Simulation summary

At the r²SCAN shifted to the HSE06 gap level, O3Rb3Sc (C2/m) shows a refractive index (589 nm, 33° from c) of 1.70, a n (E ∥ b, λ = 589 nm) of 1.74 and an index of refraction at 589 nm along a principal axis tilted 44° from a of 1.76. According to r²SCAN, Al2LuNi (Cmcm) has an imaginary dielectric function ε2 (interband only) at 0.5 eV of 37, an imaginary dielectric function ε2 (interband only) at 0.75 eV of 29, an imaginary dielectric function ε2 (interband only) at 1 eV of 16, an imaginary dielectric function ε2 (interband only) at 1.25 eV of 25, an imaginary dielectric function ε2 (interband only) at 1.5 eV of 36 and an imaginary dielectric function ε2 (interband only) at 2 eV of 21. At the r²SCAN+rVV10 level, Cl6HgPaRb2 (R3) shows a nearest-neighbour Pa–Cl distance of 2.65 Å, a nearest-neighbour Rb–Cl distance of 3.24 Å and a nearest-neighbour Hg–Cl distance of 3.54 Å. According to r²SCAN, Rh4AlSi3 (R3) has a nearest-neighbour Rh–Si distance of 2.45 Å and a nearest-neighbour Rh–Al distance of 2.52 Å.